With a dielectric-dependent hybrid+SOC, we obtain for the junction between PbTiO3 and LaGaO3 on K0.5Ag0.5Ta0.75Sb0.25O3(001) a valence-band edge of PbTiO3 above that of LaGaO3 of 1.14 eV, a calculated Eg(PbTiO3) of 2.44 eV and a calculated Eg(LaGaO3) of 5.59 eV.

Calculations on the junction between GaAs and GaPSb (Sb content 31.25%) on GaAs(001) with HSE06+SOC yield a valence-band edge of GaAs above that of GaP0.6875Sb0.3125 of -0.169 eV and a calculated Eg(GaAs) of 1.30 eV.